Simulation summary

Calculations on BaCu2Se2 (Pnma) with strained cells' levels (r2SCAN, without spin-orbit coupling) yield a valence-band deformation potential of 2.0 eV. With strained cells' levels (r2SCAN, without spin-orbit coupling), we obtain for Cu₂TeSe₃ (Cc) a valence-band deformation potential of 1.5 eV. Calculations on Cu₂In₂Te₃S (C2) with strained cells' levels (r2SCAN, without spin-orbit coupling) yield a valence-band deformation potential of 2.2 eV. With strained cells' levels (r2SCAN, without spin-orbit coupling), we obtain for HgCd₂Se₂S (Cmc2₁) a valence-band deformation potential of 2.4 eV. Calculations on chalcopyrite AgAlS₂ (temperature: 600, bands: hse06, carriers: holes, doping: 19) with strained cells' levels (r2SCAN, without spin-orbit coupling) yield a valence-band deformation potential of 1.3 eV. With strained cells' levels (r2SCAN, without spin-orbit coupling), we obtain for ZnIn₂SnP₄ (I4̄) (temperature: 600, bands: hse06, carriers: holes, doping: 19) a valence-band deformation potential of 1.6 eV. With strained cells' levels (r2SCAN, without spin-orbit coupling), we obtain for Mg3ZnSe4 (Pmn21) (temperature: 900, bands: hse06, carriers: holes, doping: 19) a valence-band deformation potential of 2.0 eV. With strained cells' levels (r2SCAN, without spin-orbit coupling), we obtain for TlTeI₃ (P2₁/c) (temperature: 900, bands: hse06, carriers: holes, doping: 19) a valence-band deformation potential of 1.5 eV. With strained cells' levels (r2SCAN, without spin-orbit coupling), we obtain for GeSeS (I2₁2₁2₁) (temperature: 900, bands: hse06, carriers: holes, doping: 19) a valence-band deformation potential of 1.3 eV. With strained cells' levels (r2SCAN, without spin-orbit coupling), we obtain for CuCd₂GaTe₄ (I4̄2m) a valence-band deformation potential of 1.9 eV. With strained cells' levels (r2SCAN, without spin-orbit coupling), we obtain for BeSiSb₂ (I4̄2d) a valence-band deformation potential of 2.5 eV. Calculations on Sc₃InS₆ (C2/c) (temperature: 600, bands: hse06, carriers: holes, doping: 19) with strained cells' levels (r2SCAN, without spin-orbit coupling) yield a valence-band deformation potential of 1.2 eV. Calculations on Sr4BiAsO (I4mm) with strained cells' levels (r2SCAN, without spin-orbit coupling) yield a valence-band deformation potential of 3.4 eV. With strained cells' levels (r2SCAN, without spin-orbit coupling), we obtain for SnGe₂O₆ (P4₂/mnm) (temperature: 900, bands: hse06, carriers: holes, doping: 19) a valence-band deformation potential of 0.5 eV. Calculations on Bi₂S₃ (Pnma) with strained cells' levels (r2SCAN, without spin-orbit coupling) yield a valence-band deformation potential of 1.6 eV. With strained cells' levels (r2SCAN, without spin-orbit coupling), we obtain for Sr2SbBr (R-3m) a valence-band deformation potential of 1.9 eV. With strained cells' levels (r2SCAN, without spin-orbit coupling), we obtain for NaSrAs (P-62m) a valence-band deformation potential of 2.9 eV. Calculations on CdAl₄Sb₄S (I4̄) (temperature: 600, bands: hse06, carriers: holes, doping: 19) with strained cells' levels (r2SCAN, without spin-orbit coupling) yield a valence-band deformation potential of 1.5 eV. With strained cells' levels (r2SCAN, without spin-orbit coupling), we obtain for SrBiO3 (P21/c) (temperature: 300, bands: hse06, carriers: holes, doping: 19) a valence-band deformation potential of 2.9 eV. Calculations on CsLaZnTe₃ (Cmcm) with strained cells' levels (r2SCAN, without spin-orbit coupling) yield a valence-band deformation potential of 1.8 eV. With strained cells' levels (r2SCAN, without spin-orbit coupling), we obtain for Na₂MgGeO₄ (Pc) a valence-band deformation potential of 2.5 eV. With strained cells' levels (r2SCAN, without spin-orbit coupling), we obtain for KCuSe (P63/mmc) a valence-band deformation potential of 3.5 eV. With strained cells' levels (r2SCAN, without spin-orbit coupling), we obtain for Ca₄As₂S (I4̄2d) a valence-band deformation potential of 1.3 eV. With strained cells' levels (r2SCAN, without spin-orbit coupling), we obtain for PbGe3Se4 (Pm) a valence-band deformation potential of 3.6 eV. Calculations on CaBeSi2As4 (I-4) with strained cells' levels (r2SCAN, without spin-orbit coupling) yield a valence-band deformation potential of 0.9 eV. Calculations on BaIn₄Se₇ (Pmn2₁) with strained cells' levels (r2SCAN, without spin-orbit coupling) yield a valence-band deformation potential of 2.4 eV. With strained cells' levels (r2SCAN, without spin-orbit coupling), we obtain for Ag₂BeSiTe₄ (I4̄2m) (temperature: 900, bands: hse06, carriers: holes, doping: 19) a valence-band deformation potential of 2.5 eV. With strained cells' levels (r2SCAN, without spin-orbit coupling), we obtain for Sr3BiN (Pm-3m) a valence-band deformation potential of 2.6 eV. With strained cells' levels (r2SCAN, without spin-orbit coupling), we obtain for Mg₂ZnSe₂S (Cmc2₁) a valence-band deformation potential of 2.4 eV. With strained cells' levels (r2SCAN, without spin-orbit coupling), we obtain for spinel CdSc₂Se₄ a valence-band deformation potential of 0.9 eV. Calculations on MgBeSi₂As₄ (I4̄) with strained cells' levels (r2SCAN, without spin-orbit coupling) yield a valence-band deformation potential of 1.8 eV. With strained cells' levels (r2SCAN, without spin-orbit coupling), we obtain for InGa₇As₈ (F4̄3m) (temperature: 600, bands: hse06, carriers: holes, doping: 19) a valence-band deformation potential of 2.1 eV.